## reaction WCl5(g) + 2 SiCl4(g) + 13/2 H2(g) → WSi2(s) + 13 HCl(g)
CCSD(T) with measured sublimation enthalpies and rev-vdW-DF2's formation energy of the solid results
reaction enthalpy at 298 K: 4.62 eV

## the reaction Pt(acac)2(g) + 23 H2O2(g) → Pt(s) + 10 CO2(g) + 30 H2O(g), acac: acetylacetonate
CCSD(T) with measured sublimation enthalpies results
reaction enthalpy at 298 K: -77.64 eV

## reaction Cu(hfac)(cod)(g) + 11/6 [AlH(CH3)2]3(g) → CuAl2(s) + AlH2(hfac)(g) + 5/2 Al(CH3)3(g) + cod(g) + 7/2 CH4(g), cod: 1,5-cyclooctadiene, hfac: hexafluoroacetylacetonate
ωB97M-V with measured sublimation enthalpies and rev-vdW-DF2's formation energy of the solid results
remark: this method missed its lab check
reaction enthalpy at 298 K: -1.30 eV

## the reaction Ru(EtCp)(dmpd)(g) + 13/3 HCHO(g) → Ru(s) + 7 C2H2(g) + 13/3 CO(g) + 22/3 H2(g), dmpd: 2,4-dimethylpentadienyl
ωB97M(2) with measured sublimation enthalpies results
remark: the same calculation in ωB97M-V missed its lab check
reaction enthalpy at 298 K: 16.17 eV

## the reaction 3 Al(CH3CH(CH2)CH3)3(g) + 2 Ni(PF3)4(g) → Ni2Al3(s) + 9/2 CH3CH(CH3)CH3(g) + 9/2 CH3C(CH2)CH3(g) + 8 PF3(g)
CCSD(T) with measured sublimation enthalpies and rev-vdW-DF2's formation energy of the solid results
reaction enthalpy at 298 K: 0.69 eV

## reaction CoCp(CO)2(g) + 5/2 SiH2I2(g) → CoSi2(s) + CpH(g) + 1/2 SiI2(g) + 2 CO(g) + 4 HI(g)
ωB97M-V with measured sublimation enthalpies and rev-vdW-DF2's formation energy of the solid results
remark: this method missed its lab check
reaction enthalpy at 298 K: 1.42 eV

## the reaction RhF6(g) + Al(CH3)3(g) + 3 H2(g) → RhAl(s) + 3 CH3(g) + 6 HF(g)
CCSD(T) with measured sublimation enthalpies and rev-vdW-DF2's formation energy of the solid results
reaction enthalpy at 298 K: -7.79 eV

## reaction Rh(hfac)(CO)2(g) + 9/2 H2(g) + 3/2 O2(g) → Rh(s) + CF3CHO(g) + CO2(g) + 3 CO(g) + CH4(g) + H2O(g) + 3 HF(g), hfac: hexafluoroacetylacetonate
CCSD(T) with measured sublimation enthalpies results
reaction enthalpy at 298 K: -8.01 eV

## the reaction Co(iPr-dad)2(g) + Al(CH3CH(CH2)CH3)3(g) → CoAl(s) + 3 CH3C(CH2)CH3(g) + 4 CH3CCH(g) + 4 HCN(g) + 15/2 H2(g), iPr-dad: 1,4-diisopropyl-1,4-diazabutadiene
ωB97M(2) with measured sublimation enthalpies and rev-vdW-DF2's formation energy of the solid results
remark: the same calculation in ωB97M-V missed its lab check
reaction enthalpy at 298 K: 14.52 eV

## reaction Ti(N(CH3)2)3Cp(g) + 2 SiH4(g) → TiSi2(s) + C2H4(g) + 3 HCN(g) + 6 CH4(g)
ωB97M-V with measured sublimation enthalpies and rev-vdW-DF2's formation energy of the solid results
remark: this method missed its lab check
reaction enthalpy at 298 K: -0.97 eV

## reaction Ni(iPr-dad)2(g) + 10/3 (CH3)2NNH2(g) → Ni(s) + 32/3 CH3NCH2(g) + 4/3 CH4(g), iPr-dad: 1,4-diisopropyl-1,4-diazabutadiene
ωB97M-V with measured sublimation enthalpies results
remark: this method missed its lab check
reaction enthalpy at 298 K: 4.80 eV

## the reaction Cu(hfac)2(g) + SiH(CH3)3(g) → Cu(s) + Si(CH3)3(OC(CF3)(CHC(CF3)(O)))(g) + Hhfac(g), Hhfac: hexafluoroacetylacetone (enol), hfac: hexafluoroacetylacetonate
ωB97M(2) with measured sublimation enthalpies results
remark: the same calculation in ωB97M-V missed its lab check
reaction enthalpy at 298 K: -1.46 eV